DFT results

crystal	symmetry	system	method	remark	result
yttrium rhodium gallium silicide YRh$_{2}$GaSi	P4/nmm, #129	-	PBEsol+DMFT	-	largest lasting moment of a d shell in the paramagnet 0.031 μB; largest instantaneous moment of a d shell 1.175 μB; mass enhancement of the quasiparticles 1.038
intermetallic Fe$_{6}$Co	I4/mmm, #139	-	PBEsol+DMFT	-	largest lasting moment of a d shell in the paramagnet 2.179 μB; largest instantaneous moment of a d shell 2.549 μB
Mn2Co21B6	Fm-3m	-	PBEsol+DMFT	-	largest lasting moment of a d shell in the paramagnet 3.407 μB; largest instantaneous moment of a d shell 3.618 μB
HfMnO4	P2/c	-	PBEsol+DMFT	not the ground state	largest lasting moment of a d shell in the paramagnet 2.934 μB; largest instantaneous moment of a d shell 3.131 μB
cubic perovskite BaNbO3	Pm-3m	Mo substituting for Nb, 1 in 8	PBEsol+DMFT	-	largest lasting moment of a d shell in the paramagnet 1.616 μB; largest instantaneous moment of a d shell 2.253 μB
NiS6F2	C2/m	Co substituting for Ni, 1 in 4	PBEsol+DMFT	not the ground state	largest lasting moment of a d shell in the paramagnet 2.911 μB; largest instantaneous moment of a d shell 2.933 μB
NbCoAl	I4mm	-	PBEsol+DMFT	-	largest lasting moment of a d shell in the paramagnet 0.336 μB; largest instantaneous moment of a d shell 1.744 μB
Fe2AlGe	Pm-3m	Pb substituting for Ge (site 1 of 2), 1 in 8	PBEsol+DMFT	-	largest lasting moment of a d shell in the paramagnet 0.350 μB; largest instantaneous moment of a d shell 1.690 μB
intermetallic MoPd$_{6}$In	P4/mmm, #123	-	PBEsol+DMFT	-	largest lasting moment of a d shell in the paramagnet 0.865 μB; largest instantaneous moment of a d shell 2.022 μB
intermetallic AgRh$_{5}$Co$_{6}$Al$_{4}$	Cm, #8	-	PBEsol+DMFT	-	largest lasting moment of a d shell in the paramagnet 1.337 μB; largest instantaneous moment of a d shell 1.800 μB; mass enhancement of the quasiparticles 2.862
intermetallic Zr$_{2}$VPt	P4/mmm, #123	neutral platinum vacancy, 32-atom cell	PBEsol+DMFT	-	largest lasting moment of a d shell in the paramagnet 1.527 μB; largest instantaneous moment of a d shell 2.346 μB
intermetallic La$_{3}$RhIn$_{4}$	Im$\bar{3}$m, #229	-	PBEsol+DMFT	-	largest lasting moment of a d shell in the paramagnet 0.294 μB; largest instantaneous moment of a d shell 1.234 μB; mass enhancement of the quasiparticles 1.124
intermetallic Hf$_{5}$MnRh$_{4}$(101) slab	P4/mmm, #123	9.4 Å film	PBEsol+DMFT	-	largest lasting moment of a d shell in the paramagnet 0.497 μB; largest instantaneous moment of a d shell 1.958 μB; mass enhancement of the quasiparticles 1.115
intermetallic Sc$_{3}$Ir$_{2}$Co	Cmmm, #65	-	PBEsol+DMFT	-	largest lasting moment of a d shell in the paramagnet 0.334 μB; largest instantaneous moment of a d shell 1.452 μB; mass enhancement of the quasiparticles 1.450
intermetallic VCr$_{2}$CoRh$_{4}$	I4/mmm, #139	-	PBEsol+DMFT	-	largest lasting moment of a d shell in the paramagnet 1.411 μB; largest instantaneous moment of a d shell 2.507 μB; mass enhancement of the quasiparticles 2.075
intermetallic HfNbMn$_{2}$(110) slab	P4/mmm, #123	4.3 Å film	PBEsol+DMFT	-	largest lasting moment of a d shell in the paramagnet 1.268 μB; largest instantaneous moment of a d shell 2.330 μB; mass enhancement of the quasiparticles 2.202
zincblende ZnS	-	cobalt dopant on a zinc site, 12.5% Co	PBEsol+DMFT	-	largest lasting moment of a d shell in the paramagnet 2.823 μB; largest instantaneous moment of a d shell 2.860 μB
intermetallic TaV$_{4}$Ni	Cmmm, #65	-	PBEsol+DMFT	-	largest lasting moment of a d shell in the paramagnet 0.247 μB; largest instantaneous moment of a d shell 1.922 μB; mass enhancement of the quasiparticles 1.285
titanium aluminum carbide Ti$_{3}$AlC	R$\bar{3}$m, #166	chlorine dopant on a carbon site, 1 in 7	PBEsol+DMFT	-	largest lasting moment of a d shell in the paramagnet 0.199 μB; largest instantaneous moment of a d shell 1.655 μB
FeMoO4	F-43m	-	PBEsol+DMFT	-	largest lasting moment of a d shell in the paramagnet 3.735 μB; largest instantaneous moment of a d shell 3.781 μB
intermetallic HfNiAuAl	P$\bar{3}$m1, #164	-	PBEsol+DMFT	-	largest lasting moment of a d shell in the paramagnet 0.062 μB; largest instantaneous moment of a d shell 1.021 μB
FeSi2	-	(110) film, about 8 Å thick, with Co for the outermost Fe	PBEsol+DMFT	-	largest lasting moment of a d shell in the paramagnet 0.290 μB; largest instantaneous moment of a d shell 1.605 μB; mass enhancement of the quasiparticles 1.269
tungsten molybdenum chromium nitride W$_{2}$Mo$_{5}$CrN$_{8}$	P3m1, #156	carbon dopant on a nitrogen site (site 5 of 8), 12.5% C	PBEsol+DMFT	-	largest lasting moment of a d shell in the paramagnet 0.752 μB; largest instantaneous moment of a d shell 2.031 μB
manganese iron boride MnFeB$_{2}$	Amm2, #38	-	PBEsol+DMFT	-	largest lasting moment of a d shell in the paramagnet 1.465 μB; largest instantaneous moment of a d shell 2.340 μB